Simulation summary

Cs2AgBi (Cmcm)
functional: HSE06@PBE
calculated VBM–CBM gap: 1.24 eV

Zr3Nb3Hg2 (R-3), 2 + 2 superlattice
functional: DFT-PBEsol
calculated VBM–CBM gap: 0.00 eV

tantalum diphosphide (I4/mmm)
functional: DFT-PBE
calculated VBM–CBM gap: 0.00 eV

Ca4AsPO (I4mm), 3 + 3 superlattice
functional: DFT-PBEsol
calculated VBM–CBM gap: 1.11 eV

MnCoP4 (P2/m)
functional: LDA (VWN)
calculated VBM–CBM gap: 0.00 eV

In3GaTe2SeS (P3m1), 1 + 1 superlattice
functional: HSE06@PBE
remark: doubtful: a single step from semilocal orbitals may not be sound here
calculated VBM–CBM gap: 0.50 eV

InGaSSe, 2D slab, two layers, parallel, Se over a hollow
functional: HSE06@PBE
calculated VBM–CBM gap: 1.91 eV

Cd2AsI, 2D slab, two layers, parallel, I over As
functional: rSCAN
calculated VBM–CBM gap: 0.39 eV

PdCl2 (C2/c)
functional: GW (G₀W₀@PBE)
calculated VBM–CBM gap: 2.09 eV

SiSSe, 2D slab, two layers, turned 180°, Se over Si
functional: DFT (LDA)
calculated VBM–CBM gap: 0.27 eV

HfTiSi2 (P21/c), 2 + 2 superlattice
functional: DFT-r2SCAN
calculated VBM–CBM gap: 0.00 eV

ScSbTe3, 2D slab, two layers, turned 180°, Te over Te
functional: DFT-HSE06
remark: doubtful: the step to a band edge, which was taken from another method's bands, may not hold here
calculated VBM–CBM gap: 0.34 eV